First-principles data

A Ti atom (bonded to 1 H at 1.78 Å and 6 N at 2.05 to 2.18 Å; bonded to the added H; 2.2 Å into the electrode from the electrode's outer plane) at interstitial H (3.2 Å into the electrode from the electrode's outer plane) in a stack of TiN(001)–amorphous HfO$_2$–TiN(001) junction with O added at an areal density of 5.2 nm⁻² was studied in PBEsol ΔSCF on r2SCAN geometries (remark: atoms' shifts narrowly missed their lab check; one small model of the interface; the stack has a lower, rebuilt form), where its Ti 2p binding energy shift with respect to the same atom without the defect equals -0.06 eV, its Ti 2p core-level shift in the initial-state approximation, with respect to the same atom in the absence of the defect equals -0.04 eV and its ΔE$_B$^final(Ti 2p), screening term only, vs. the same atom without the defect equals -0.02 eV.